- Zr2RhAu3 in P4mm: r2SCAN D(EF) with spin-orbit interaction 0.52 per eV per atom
- YMg6Ni6 in Immm: r2SCAN real permittivity ε′ at 633 nm -9.7, imaginary permittivity ε″ at 633 nm 15
- V2Rh9Zn in P4/mmm: r2SCAN C11 388 GPa, C12 194 GPa, C13 193 GPa, C33 370 GPa, C44 159 GPa, C66 183 GPa
- Zr4CoIr in I422: r2SCAN average atomic basin volume of zirconium from Bader analysis 17.8 Å^3, average atomic basin volume of cobalt from Bader analysis 19.7 Å^3, average atomic basin volume of iridium from Bader analysis 26.4 Å^3
- Ho2SiI2 in R-3m: r2SCAN+rVV10 electron density-of-states effective mass 1.6 m0, conduction-band effective DOS at room temperature 5e+19 cm⁻³, energy of the next conduction band above the lowest one 2.62 eV, mh 0.82 m0, m*_DOS,h 1.8 m0, Nv at room temperature 6e+19 cm⁻³
- Sr5AgO6 in C2/m: r2SCAN energy above the convex hull 78 meV per atom, cohesive energy 4.87 eV atom⁻¹, mass per unit volume 5.38 g/cm^3
- Cs2NaHgF6 in Fm-3m: r2SCAN magnitude of the spin contribution to the mercury magnetic moment in the presence of SOC 0.29 μ_B, total spin moment M_spin with spin–orbit coupling (SOC) 0.97 μB per formula unit
- SrMgIn in P4/nmm: r2SCAN calculated bandgap 0.00 eV